First-principles data

compound	space group	case	functional	remark	Marcus barrier for conduction-band electron capture by the +2 charge state [eV]
diamond cubic Si	Fd-3m	Se on Si's site next to Se on Si's site, net spin 0 μB at charge +2 and 1 μB at charge +1	HSE	such barriers missed their lab check, and real ones can be far lower	1.39